Task: estimate the TASK result for the potassium rhodium telluride KRhTe<sub>2</sub> (P-3m1, #164).
Answer: theoretical energy gap 1.11 eV

Q: What does PET-OMat-S (machine-learned potential) give for KTiF<sub>2</sub>Cl<sub>2</sub> (P4/mmm, #123)?
A: The G<sub>VRH</sub> is 22.19 GPa, the Hill-averaged Young's modulus is 57.13 GPa, the stiffness matrix element C11 is 132.2 GPa, the stiffness matrix element C12 is 16.01 GPa, the stiffness matrix element C13 is 13.20 GPa and the stiffness matrix element C33 is 71.09 GPa.

Task: estimate the DFT (PBEsol) result for the scandium indium nitride Sc<sub>2</sub>InN<sub>3</sub> (Pmmm, #47).
Answer: lattice parameter a 3.209 Å, lattice constant b 4.555 Å, unit-cell parameter c 9.589 Å, density 5.846 g cm⁻³ and mean NN distance 2.251 Å

Task: estimate the BEEF-vdW result for BaCaOTe (P6<sub>3</sub>mc, #186).
Answer: electron effective mass m* 0.36 m0

Q: What does DFT (LDA) give for Ge<sub>3</sub>Ga<sub>3</sub>Sb<sub>3</sub>SeS<sub>2</sub> (P31m, #157) (+1% [11-20] uniaxial strain)?
A: The theoretical E<sub>g</sub> (direct) is 0.494 eV.

Q: What does DFT (r2SCAN) give for RuIrNiAl3 (P3m1)?
A: The room-temperature resistivity is 8.7 micro-ohm cm.

Q: What does DFT (r2SCAN) give for the yttrium cesium oxide YCsO<sub>2</sub> (P6<sub>3</sub>/mmc, #194) (remark: without LO-TO splitting)?
A: The highest phonon wavenumber at q = 0 (without LO–TO splitting) is 519 cm-1.

Task: estimate the PET-MAD-S 1.6 (machine-learned potential) result for Cd<sub>2</sub>Zn<sub>3</sub>STe<sub>4</sub> (R3m, #160).
Answer: stiffness matrix element C44 16.48 GPa, Voigt-Reuss-Hill Poisson ratio ν<sub>VRH</sub> 0.319, isotropic aggregate V<sub>P</sub> 3.571 km/s, transverse sound velocity v<sub>t</sub> of the polycrystalline aggregate 1.841 km/s and elastic Debye temperature θ<sub>D</sub> 199.4 K

Q: What does HSE03 give for Au5Ag (P2/m)?
A: The theoretical energy gap is 0.00 eV.

Q: What does DFT (r2SCAN) give for KNaO6At2 (R3)?
A: The orientationally averaged effective hole mass (harmonic average) is 0.299 m0, the highest Gamma-point phonon wavenumber of the calculated cell is 718.0 cm-1 and the KO<sub>3</sub>At–NaO<sub>3</sub>At mixing energy (R3c endmembers as reference) is 12.45 meV/atom.

Task: estimate the hybrid DFT (HSE06) result for Ti5Ga (Cmmm).
Answer: lowest zone-center optical phonon frequency (negative if imaginary) 157.7 cm-1

Q: What does DFT (PBEsol) give for intermetallic Sc<sub>2</sub>TiRh<sub>3</sub> (Cmmm, #65)?
A: The bulk elastic modulus is 164 GPa.

Q: What does DFT (PBEsol) give for the tungsten tantalum niobium carbide W<sub>2</sub>TaNbC<sub>4</sub> (Pmmm, #47)?
A: The electronic DOS in a window of about ±0.2 eV centered on the Fermi energy is 0.406 states/eV per atom, the G<sub>VRH</sub> is 214.7 GPa, the Hill-averaged Young's modulus is 537.2 GPa, the Voigt-Reuss-Hill Poisson ratio ν<sub>VRH</sub> is 0.251, the isotropic aggregate V<sub>P</sub> is 6.913 km/s and the transverse sound velocity v<sub>t</sub> of the polycrystalline aggregate is 3.985 km/s.

Task: estimate the PET-OMAD-S (machine-learned potential) result for Al<sub>2</sub>AsSb (Pmn2<sub>1</sub>, #31) (external pressure of 3 GPa).
Answer: average volume per atom 24.6 A^3/atom

Task: estimate the BEEF-vdW result for the zirconium titanium platinum selenide ZrTiPtSe<sub>6</sub> (P3m1, #156).
Answer: formation enthalpy -0.91 eV/atom

Q: What does EAM (force field) give for intermetallic PtAu<sub>3</sub> (C2/m, #12) ((001) in-plane biaxial strain of +1.2%)?
A: The average volume per atom is 17.5 A^3/atom.